First-principles data

PBEsol+DMFT run on calcium magnesium vanadium oxide (CaMg2VO4) in Cmmm (remark: not the ground state) finished: calculated E_gap = 2.62 eV
r²SCANh run on beta-Si3N4 in P6_3/m, -1.5% [11-20] uniaxial strain finished: calculated E_gap = 5.69 eV [lab value: unstrained Si3N4 (amorphous): band gap = 5.0 eV (stoichiometric)]
HSE06 run on zinc-blende ZnSe in F-43m finished: calculated smallest valence-to-conduction band gap at the same k-point = 2.437 eV [lab value: band gap = 2.67 eV (zincblende)]
HSE12s+SOC run on ordered Sr0.5Ca0.5AgGa in P-3m1 (remark: without LO-TO splitting) finished: highest Γ-point phonon frequency = 187 cm⁻¹
OFR2 run on intermetallic Hf2PtAu in Cmmm finished: enthalpy of formation = -0.71 eV atom⁻¹
r²SCAN+D4 run on lithium cadmium indium selenide (LiCdInSe3) in Cm finished: mean clamped-ion dielectric constant = 5.729, static refractive index n(0) averaged over directions = 2.393
HSE06+D3(BJ) run on hafnium titanium telluride (Hf2TiTe6) in P-3m1, (0001) plane strained biaxially by +1% finished: calculated E_gap = 0.00 eV
PBEsol run on intermetallic SrMgInAl2 in Imm2 finished: mean density of states in a window of roughly ±0.2 eV centred on EF = 0.267 states/eV per atom, GH = 34.06 GPa, Young's modulus (Voigt–Reuss–Hill average) = 82.75 GPa, polarization-averaged intraband plasma energy = 4.140 eV, bulk resistivity × MFP, directional mean = 22.35 10⁻¹⁶ Ω m², Poisson's ratio (Hill) = 0.215
r2SCAN run on FeNi2Te4 in C2/m, +1% biaxial strain in the (001) plane (remark: without LO-TO splitting) finished: highest Γ-point phonon frequency = 205 cm⁻¹
PBEsol run on MgAsSe2Br in C2/m (remark: without LO-TO splitting) finished: highest Γ-point phonon frequency = 294 cm⁻¹
r²SCAN+SOC run on tantalum titanium molybdenum phosphide (TaTiMoP3) in R3 finished: volume = 15.1 Å^3/atom
r²SCAN+D3(BJ)-ATM run on intermetallic Cu3Sn4 in C2/m, +3.38% shear deformation between [100] and [010] finished: mean density of states in a window of roughly ±0.2 eV centred on EF = 0.339 states/eV per atom, energy relative to the unstrained structure = 2.422 meV per atom, shear stress τ = 1.129 GPa